At the optB88-vdW//r2SCAN+rVV10 level, the reaction [C7H5O2]* + HfCl4 → Cl* + [C7H5O2]HfCl3 at a full inhibitor layer of benzoic acid (bound by PhCOOH + NH2* → C7H5O2* + NH3; 4.3 per nm²) on a-Si3N4 slab terminated by NH2 (4.3 nm⁻²) and NH (4.3 nm⁻²) (simulation cell cross-section 1.16 nm²) (remark: not checked against measurements; its edge-sharing tetrahedra may be unusually reactive; one patch of a glass that a learned potential made; the slab has a lower form) shows a ΔEr for forming the adsorbed products from the non-interacting reactants of 0.65 eV and a reaction energy from the separated reactants to the separated products of 0.52 eV.